With r2SCAN, we obtain for a Ga atom (bonded to 4 O at 1.82 to 1.87 Å) in amorphous Ga2O3 (a-Ga2O3) (defect-free, quenched sample 7) (remark: such values missed their lab check; a learned potential made the glass) a C_Q (e²qQ/h) of ⁷¹Ga of -14.3 MHz and an asymmetry η_Q of the quadrupole coupling tensor of 0.48.

With r2SCAN, we obtain for a Ga atom (neighbours O at 1.83, 1.83 and 1.88 Å; H at 1.52 Å; nearest metal Ga at 2.78 Å; 1.52 Å from the defect) at interstitial H (charge -1; as H on metal; nearest metals Ga at 1.5 Å, In at 2.3 Å, Ga at 2.3 Å, Ga at 3.5 Å and Ga at 3.5 Å) in amorphous InGaO_x (In/Ga = 1/5) (remark: such values missed their lab check; a learned potential made the glass; usually not the lowest form at this charge; includes a lasting rearrangement of the glass; the sign means little, as η is near 1) a C_Q (e²qQ/h) of ⁷¹Ga of -26.0 MHz and an asymmetry η_Q of the quadrupole coupling tensor of 0.92.

Calculations on a Ga atom (bonded to 5 O; 3.53 Å from the defect) at an O vacancy holding one H (charge -1; as H on metal; the missing O was bonded to 3 In and 1 Ga; nearest metals Ga at 1.7 Å, In at 2.0 Å, In at 2.4 Å, In at 2.7 Å and In at 2.9 Å) in amorphous InGaO_x (In/Ga = 1/1) with LAK on r2SCAN geometries (remark: such values missed their lab check; a learned potential made the glass; the structure isn't a minimum in HSE06; it may ionize in a larger cell; metals trap two of the electrons, and in HSE06 such forms are almost never as stable as charge +1) yield a C_Q (e²qQ/h) of ⁷¹Ga of -20.5 MHz.

Calculations on a Ga atom (bonded to 4 O; 3.78 Å from the defect) at an O vacancy holding one H (charge +1; as H on metal; the missing O was bonded to 3 Ga; nearest metals Ga at 1.8 Å, Ga at 1.9 Å, Ga at 2.5 Å, Zn at 3.4 Å and Zn at 3.6 Å) in amorphous GaZnO_x (Ga/Zn = 1/2) with r2SCAN (remark: such values missed their lab check; a learned potential made the glass; includes a lasting rearrangement of the glass) yield a C_Q (e²qQ/h) of ⁷¹Ga of 23.4 MHz and an asymmetry η_Q of the quadrupole coupling tensor of 0.78.

Calculations on a Ga atom (bonded to 4 O at 1.82 to 1.87 Å) in amorphous In-Ga oxide (In:Ga = 1:2) (defect-free, quenched sample 6) with r2SCAN (remark: such values missed their lab check; a learned potential made the glass) yield a C_Q (e²qQ/h) of ⁷¹Ga of -19.1 MHz and an asymmetry η_Q of the quadrupole coupling tensor of 0.44.

With LAK on r2SCAN geometries, we obtain for a Ga atom (bonded to 4 O; to 5 O without the defect; 1.89 Å from the defect) at an O vacancy (charge +2; the missing O was bonded to 1 In, 1 Ga and 1 Zn; nearest metals Ga at 1.9 Å, Zn at 2.0 Å, In at 2.6 Å, Ga at 3.3 Å and Ga at 3.3 Å) in amorphous In-Ga-Zn oxide (In:Ga:Zn = 2:1:2) (remark: such values missed their lab check; a learned potential made the glass; includes a lasting rearrangement of the glass) a C_Q (e²qQ/h) of ⁷¹Ga of 20.8 MHz.

Calculations on a Ga atom (with a share of the trapped electrons; neighbours O at 1.83, 1.87 and 1.89 Å; nearest metal Ga at 2.32 Å; 4.73 Å from the defect) at an O vacancy holding one H (charge -1; as H on metal; the missing O was bonded to 3 Ga; nearest metals Ga at 1.8 Å, Ga at 1.8 Å, Ga at 2.5 Å, Ga at 3.4 Å and Ga at 3.7 Å) in amorphous GaZnO_x (Ga/Zn = 5/1) with HSE06 on r2SCAN geometries (remark: such values missed their lab check; a learned potential made the glass; metals trap two of the electrons) yield a C_Q (e²qQ/h) of ⁷¹Ga of -25.4 MHz and an asymmetry η_Q of the quadrupole coupling tensor of 0.10.

With HSE06 on r2SCAN geometries, we obtain for a Ga atom (bonded to 5 O; 3.39 Å from the defect) at an O vacancy holding one H (charge +1; as H on metal; the missing O was bonded to 1 In and 2 Ga; nearest metals Ga at 2.1 Å, In at 2.5 Å, Ga at 2.6 Å, Ga at 3.2 Å and Ga at 3.4 Å) in amorphous multicomponent oxide with In, Ga and Zn cations in a mole ratio of 1:4:1 (remark: such values missed their lab check; a learned potential made the glass) a C_Q (e²qQ/h) of ⁷¹Ga of 3.2 MHz.

With LAK on r2SCAN geometries, we obtain for a Ga atom (bonded to 4 O and 1 H; to 5 O without the defect; 1.83 Å from the defect) at an O vacancy holding one H (charge +1; as H on metal; the missing O was bonded to 3 Ga; nearest metals Ga at 1.8 Å, Ga at 1.9 Å, Ga at 2.9 Å, Ga at 3.5 Å and Zn at 3.5 Å) in amorphous GaZnO_x (Ga/Zn = 2/1) (remark: such values missed their lab check; a learned potential made the glass) a C_Q (e²qQ/h) of ⁷¹Ga of 30.4 MHz.

With r2SCAN, we obtain for a Ga atom (bonded to 5 O; 3.92 Å from the defect) at interstitial H (charge +1; as a hydroxyl; nearest metals Zn at 2.3 Å, Zn at 2.4 Å, Zn at 2.4 Å, Zn at 2.6 Å and Ga at 3.6 Å) in amorphous GaZnO_x (Ga/Zn = 1/1) (remark: such values missed their lab check; a learned potential made the glass) a C_Q (e²qQ/h) of ⁷¹Ga of -17.1 MHz and an asymmetry η_Q of the quadrupole coupling tensor of 0.49.

Calculations on a Ga atom (bonded to 4 O; 3.79 Å from the defect) at interstitial H (charge -1; as H on metal; nearest metals Zn at 1.6 Å, Zn at 1.7 Å, Zn at 2.9 Å, Zn at 3.1 Å and Zn at 3.2 Å) in amorphous multicomponent oxide with In, Ga and Zn cations in a mole ratio of 1:3:6 with HSE06 on r2SCAN geometries (remark: such values missed their lab check; a learned potential made the glass; usually not the lowest form at this charge; includes a lasting rearrangement of the glass) yield a C_Q (e²qQ/h) of ⁷¹Ga of 18.9 MHz.

With r2SCAN, we obtain for a Ga atom (bonded to 5 O; 3.97 Å from the defect) at an O vacancy (charge 0; the missing O was bonded to 1 In and 2 Ga; nearest metals Ga at 1.5 Å, Ga at 1.6 Å, In at 2.3 Å, Zn at 2.9 Å and Zn at 2.9 Å) in amorphous multicomponent oxide with In, Ga and Zn cations in a mole ratio of 1:2:1 (remark: such values missed their lab check; a learned potential made the glass) a C_Q (e²qQ/h) of ⁷¹Ga of 10.6 MHz and an asymmetry η_Q of the quadrupole coupling tensor of 0.41.

Calculations on a Ga atom (with a share of the trapped electrons; neighbours O at 1.88, 1.89 and 1.93 Å; nearest metal Ga at 2.56 Å; 1.48 Å from the defect) at an O vacancy with one H 2.8 Å away (charge -1; as H on metal; the missing O was bonded to 2 Ga and 2 Zn; the metals nearest to the vacant site are Ga at 1.5 Å, Ga at 1.6 Å, Zn at 2.5 Å, Zn at 2.8 Å and Ga at 3.6 Å) in amorphous InGaZnO4 of low density (5.24 g/cm³) with r2SCAN (remark: such values missed their lab check; a learned potential made the glass; metals trap two of the electrons, and in HSE06 such forms are almost never as stable as charge +1) yield a C_Q (e²qQ/h) of ⁷¹Ga of 21.5 MHz and an asymmetry η_Q of the quadrupole coupling tensor of 0.78.

Calculations on a Ga atom (bonded to 4 O; 2.94 Å from the defect) at interstitial H (charge +1; as a hydroxyl; nearest metals Zn at 2.3 Å, In at 2.6 Å, Ga at 2.8 Å, Zn at 2.9 Å and Ga at 2.9 Å) in amorphous In-Ga-Zn oxide (In:Ga:Zn = 1:3:2) with HSE06 on r2SCAN geometries (remark: such values missed their lab check; a learned potential made the glass; includes a lasting rearrangement of the glass; the sign means little, as η is near 1) yield a C_Q (e²qQ/h) of ⁷¹Ga of 11.7 MHz.

Calculations on a Ga atom (bonded to 6 O; 3.55 Å from the defect) at an O vacancy (charge +2; the missing O was bonded to 2 In and 1 Ga; nearest metals In at 2.2 Å, In at 2.2 Å, Ga at 2.9 Å, In at 3.1 Å and Ga at 3.2 Å) in amorphous InGaO_x (In/Ga = 2/1) with LAK on r2SCAN geometries (remark: such values missed their lab check; a learned potential made the glass) yield a C_Q (e²qQ/h) of ⁷¹Ga of 18.7 MHz.

With r2SCAN, we obtain for a Ga atom (with a share of the trapped electrons; neighbours O at 1.82, 1.88 and 1.94 Å; nearest metal Zn at 2.45 Å; 1.28 Å from the defect) at an O vacancy (charge 0; the missing O was bonded to 1 In, 1 Ga and 2 Zn; nearest metals Ga at 1.3 Å, Zn at 1.8 Å, Zn at 1.9 Å, In at 2.4 Å and In at 3.3 Å) in amorphous In-Ga-Zn oxide (In:Ga:Zn = 2:3:1) (remark: such values missed their lab check; a learned potential made the glass) a C_Q (e²qQ/h) of ⁷¹Ga of 20.6 MHz and an asymmetry η_Q of the quadrupole coupling tensor of 0.46.

With LAK on r2SCAN geometries, we obtain for a Ga atom (bonded to 4 O; 3.24 Å from the defect) at interstitial H (charge +1; as a hydroxyl; nearest metals Zn at 2.3 Å, Zn at 2.5 Å, Zn at 2.8 Å, Ga at 3.1 Å and Zn at 3.1 Å) in amorphous multicomponent oxide with In, Ga and Zn cations in a mole ratio of 3:1:2 (remark: such values missed their lab check; a learned potential made the glass) a C_Q (e²qQ/h) of ⁷¹Ga of 22.3 MHz.